First-principles data

Zn4Zr4Cd3Mg (I4mm); DFT (PBEsol); computed energy band gap: 0.00 eV
GdSc4 (I4/mmm); DFT (PBEsol) (remark: not the ground state); v_t (polycrystal): 2.283 km/s; Debye temperature Θ_D from the average sound velocity: 260.1 K
Ta3W2Mo (Cmm2); optB88-vdW; atomic volume: 16.9 Å^3/atom
Cu2Nb (P6/mmm); MS-PBEl; electronic DOS in a window of about ±0.2 eV centered on the Fermi energy: 0.312 states/eV per atom; avg. Fermi velocity v_F: 5.241 10⁵ m/s
K3F2Br (Immm), +4.5% uniaxial strain along [100], other dimensions held; SG4 (remark: without LO-TO splitting); maximum zone-center phonon frequency (no LO-TO splitting): 205 cm-1
Ge3Se4O2 (P1), +2.4% biaxial strain in the (010) plane, other dimensions held; AM05; computed smallest direct gap: 1.382 eV
Au2ScMg (P6_3/mmc); PET-MAD-S 1.6 (machine-learned potential); heat of formation: -0.72 eV/atom
AlTl4AgSe8 (P-42m), on the lattice of AgIn4AlSe8; CAM-B3LYP; computed energy band gap: 3.13 eV
LaKO2 (P6_3/mmc); DFT (PBEsol) (remark: doubtful); hole effective mass (harmonic mean over directions): 1.721 m_e
molybdenum (Mo) (Im-3m), +1.5% uniaxial strain along [001]; DFT-LDA; basal-plane resistivity scaling figure of merit (ρ_0λ): 5.999 10⁻¹⁶ Ω m²; product of resistivity and electron mean free path along the c direction: 6.103 10⁻¹⁶ Ω m²
Na2ZrCl6 (R-3); LDA (VWN); computed energy band gap: 3.54 eV
Ge4PbC3 (P3m1); OFR2; electronic DOS in a window of about ±0.2 eV centered on the Fermi energy: 0.208 states/eV per atom
SnV (R-3m); LAK; atomic volume: 18.6 Å^3/atom
Ti2Nb2CN (Pm); r2SCAN meta-GGA; heat of formation: -0.98 eV/atom
Ag2PdF3Br (Amm2); DFT (PBEsol) (remark: doubtful); hole effective mass (harmonic mean over directions): 1.558 m_e
Al3Se2S2 (C2/m); PET-OMat-S (machine-learned potential); bulk modulus K: 56 GPa